Formula; Symmetry; Functional; Formation energy [eV per atom]
Hf5Al; Cmmm; r2SCAN; -0.13
KLiPbF4; P2_1/m; r2SCAN; -2.78
Rb2HgF8; C2/m; r2SCAN; -1.63
CePdSb2; P4/nmm; r2SCAN; -0.94
Sr2Ca2Bi2S; I4/mmm; r²SCAN+rVV10; -1.50
Cs3HF2; P-3m1; r²SCAN+rVV10; -2.04
Mg9InBi2; P4/mmm; r2SCAN; -0.12
RbTlGa2Cl8; R-3; r²SCAN+rVV10; -1.60
RaFeCl4; I4122; r²SCAN+U+rVV10; -1.98
HfCo2Au; P4/mmm; r2SCAN; -0.20
RbK3Cd2Pb2; Pm; r2SCAN; -0.27
BaHo2CoO5; Pnma; r²SCAN+U; -3.20
CsPuNbO6; Imma; r2SCAN; -2.68
Ba3Sb4Se9; P2_1/c; r²SCAN+rVV10; -1.12
Ba2InCmTe5; Cmc2_1; r²SCAN+rVV10; -1.53
CoNi14Pt; Amm2; r2SCAN; 0.00